DFT results

K$_{2}$ZrO$_{3}$ (potassium zirconate) in Pnma, He$_{\mathrm{i}}^{0}$, simulation box of 24 atoms | r²SCAN | calculated widest gap near the Fermi level 4.467 eV | calculated gap between filled and empty levels 4.467 eV
AuRbSe in Cmcm, Au$_{\mathrm{Se}}^{0}$, biaxially strained by +1.6% in the (100) plane, cell of 24 atoms | SCAN | largest spin moment on one atom 0.176 μB
BiTl$_{2}$Rb in I4/mmm, V$_{\mathrm{Tl}}^{0}$, -0.8% biaxial (001) strain, 32-atom supercell, elemental reference states | GGA-PBE | defect formation energy 0.2 eV
In5GaAs6 in Cm | GGA-PBE | bulk modulus 50 GPa
ordered AlP$_{0.5}$As$_{0.5}$ in P3m1, V$_{\mathrm{As}}^{0}$, supercell size: 36 atoms, reference: pure elements | r²SCAN (remark: doubtful: it includes the strain energy of another functional's geometry) | defect formation energy 4.7 eV
Sn$_{2}$ZnMgO$_{6}$ in R3, Sb$_{\mathrm{Sn}}$ (site 2 of 2), 1 of 8 replaced | GGA-PBEsol (remark: doubtful: it includes the strain energy of another functional's geometry) | substitution energy 1.8 eV
LiFeAs (lithium iron arsenide) in P4/nmm | GGA-PBEsol (remark: doubtful) | density of states within about 0.4 eV of the Fermi level 0.609 states/eV per atom
SnTiSr$_{2}$O$_{6}$ in I4/m, (100) surface plane, thickness t = 8.5 Å | SevenNet-l3i5 (machine-learned potential) | surface energy 1.0 J/m2